Within PBE+U, lithium nickel vanadate [Imma] (element: Li) is found to have a calculated energy gap E_g of the framework with all Li atoms removed of 0.15 eV.
Within r²SCAN+U, lithium cobalt phosphate [Cc] is found to have a calculated energy gap E_g of the framework with all Li atoms removed of 1.67 eV.
Within r²SCAN+U, LiCo2O4 [Imma] (element: Li) is found to have a calculated energy gap E_g of the framework with all Li atoms removed of 1.36 eV.
Within r²SCAN+U, LiMn2AsO6 [P1] (element: Li) is found to have a calculated energy gap E_g of the framework with all Li atoms removed of 1.52 eV.